Crystal	Case	Functional	Remark	Result
gaseous RuClBr2	name: dibromochlororuthenium	ωB97M-V//ωB97X-D3(BJ)	not checked against measurements	vertical ionization energy 9.55 eV; vertical electron affinity 3.17 eV; adiabatic electron affinity 3.91 eV; anion vertical detachment energy 4.39 eV
gaseous SiBr2I	name: dibromoiodosilyl radical	PBE0-D3(BJ)//ωB97X-D3(BJ)	not checked against measurements	vertical ionization energy 8.46 eV; vertical electron affinity 2.14 eV; adiabatic electron affinity 3.04 eV; anion vertical detachment energy 3.64 eV
gaseous Rh(allyl)2	name: bis(allyl)rhodium	PBE0-D3(BJ)//ωB97X-D3(BJ)	not checked against measurements	vertical ionization energy 7.33 eV; adiabatic ionization energy 6.31 eV; vertical electron affinity 1.11 eV; adiabatic electron affinity 1.43 eV; anion vertical detachment energy 1.48 eV
gaseous Mg(SH)	name: (sulfanyl)magnesium	PBE0-D3(BJ)//ωB97X-D3(BJ)	not checked against measurements	vertical ionization energy 7.39 eV; adiabatic ionization energy 7.37 eV; vertical electron affinity 1.25 eV; adiabatic electron affinity 1.36 eV; anion vertical detachment energy 1.42 eV
gaseous InBr3(NCMe)	name: (acetonitrile)tribromoindium	B2GP-PLYP-D3(BJ)//ωB97X-D3(BJ)	not checked against measurements	vertical ionization energy 9.92 eV; adiabatic ionization energy 9.12 eV; adiabatic electron affinity (the anion is in loosely held pieces) 2.01 eV; anion vertical detachment energy (the anion is in loosely held pieces) 3.78 eV
gaseous AsH(CF3)	name: hydrido(trifluoromethyl)arsenic	PBE0-D3(BJ)//ωB97X-D3(BJ)	not checked against measurements	vertical ionization energy 9.90 eV; adiabatic ionization energy (the cation is rearranged) 8.87 eV; vertical electron affinity 1.72 eV; adiabatic electron affinity 1.84 eV; anion vertical detachment energy 1.96 eV
gaseous SFCl	name: chlorofluorosulfur	CCSD(T)//ωB97X-D3(BJ)	not checked against measurements	vertical ionization energy 9.87 eV; anion vertical detachment energy 3.61 eV
gaseous W(O)H	name: hydridooxotungsten	r2SCAN-D4//ωB97X-D3(BJ)	not checked against measurements	vertical ionization energy 8.42 eV; adiabatic ionization energy 7.93 eV; vertical electron affinity 1.25 eV; adiabatic electron affinity 1.27 eV; anion vertical detachment energy 1.28 eV
gaseous SiEt2Cl2	name: dichlorodiethylsilane	ωB97M-V//ωB97X-D3(BJ)	not checked against measurements	vertical ionization energy 10.31 eV; adiabatic ionization energy 9.56 eV
gaseous F2	name: fluorine	PBE0-D3(BJ)//ωB97X-D3(BJ)	-	vertical ionization energy 15.68 eV; adiabatic ionization energy 15.43 eV
gaseous ZrCpF3	name: (cyclopentadienyl)trifluorozirconium	B2GP-PLYP-D3(BJ)//ωB97X-D3(BJ)	not checked against measurements	vertical ionization energy 9.87 eV; adiabatic ionization energy 9.31 eV; adiabatic electron affinity 0.13 eV; anion vertical detachment energy 1.03 eV
gaseous P(vinyl)	name: vinylphosphorus	B2GP-PLYP-D3(BJ)//ωB97X-D3(BJ)	not checked against measurements	vertical ionization energy 9.53 eV; adiabatic ionization energy (the cation is rearranged) 8.65 eV; adiabatic electron affinity (the anion is rearranged) 0.76 eV; anion vertical detachment energy (the anion is rearranged) 1.08 eV
gaseous Si(O)HBr	name: bromohydridooxosilicon	PBE0-D3(BJ)//ωB97X-D3(BJ)	-	vertical ionization energy 10.82 eV
gaseous MoHF5	name: pentafluorohydridomolybdenum	PBE0-D3(BJ)//ωB97X-D3(BJ)	not checked against measurements	vertical ionization energy 12.71 eV; adiabatic ionization energy (the cation is rearranged) 7.97 eV; vertical electron affinity 2.92 eV; adiabatic electron affinity 3.62 eV; anion vertical detachment energy 4.31 eV
gaseous MoClBr4	name: tetrabromochloromolybdenum	PBE0-D3(BJ)//ωB97X-D3(BJ)	not checked against measurements	vertical ionization energy 8.90 eV; vertical electron affinity 3.43 eV; adiabatic electron affinity 4.13 eV; anion vertical detachment energy 4.16 eV
gaseous NbI5	name: niobium pentaiodide	ωB97M-V//ωB97X-D3(BJ)	not checked against measurements; includes a large, rough spin-orbit shift	vertical ionization energy 8.70 eV
gaseous SiH3(SMe)	name: (methanethiolato)silane	B2GP-PLYP-D3(BJ)//ωB97X-D3(BJ)	not checked against measurements	vertical ionization energy 9.17 eV; adiabatic ionization energy 8.87 eV
gaseous SeO3	name: selenium trioxide	r2SCAN-D4//ωB97X-D3(BJ)	this method's mean absolute error is over its lab check's limit	vertical ionization energy 12.35 eV; adiabatic electron affinity 3.29 eV
gaseous LaCl2	name: lanthanum dichloride	PBE0-D3(BJ)//ωB97X-D3(BJ)	-	vertical ionization energy 6.06 eV
gaseous MoCl(OEt)	name: chloro(ethoxo)molybdenum	PBE0-D3(BJ)//ωB97X-D3(BJ)	not checked against measurements	vertical ionization energy 7.76 eV; adiabatic ionization energy 7.30 eV; vertical electron affinity 0.66 eV; adiabatic electron affinity 1.45 eV; anion vertical detachment energy 2.03 eV
gaseous ZrCl3(OSiMe3)	name: trichloro(trimethylsiloxo)zirconium	B2GP-PLYP-D3(BJ)//ωB97X-D3(BJ)	not checked against measurements	vertical ionization energy 10.71 eV; adiabatic ionization energy 9.58 eV; vertical electron affinity 0.16 eV; adiabatic electron affinity 1.00 eV; anion vertical detachment energy 1.92 eV
gaseous IrF4	name: iridium tetrafluoride	B2GP-PLYP-D3(BJ)//ωB97X-D3(BJ)	not checked against measurements	vertical ionization energy 12.35 eV; vertical electron affinity 3.90 eV; adiabatic electron affinity 4.22 eV; anion vertical detachment energy 4.53 eV
gaseous TiCl4(NCMe)	name: (acetonitrile)tetrachlorotitanium	PBE0-D3(BJ)//ωB97X-D3(BJ)	not checked against measurements	vertical ionization energy 10.21 eV; adiabatic ionization energy 9.32 eV; vertical electron affinity 1.90 eV; adiabatic electron affinity (the anion is in loosely held pieces) 2.90 eV; anion vertical detachment energy (the anion is in loosely held pieces) 3.68 eV
gaseous Co(CO)2(NO)(CNMe)	name: dicarbonyl(methyl isocyanide)(nitrosyl)cobalt	PBE0-D3(BJ)//ωB97X-D3(BJ)	-	vertical ionization energy 7.46 eV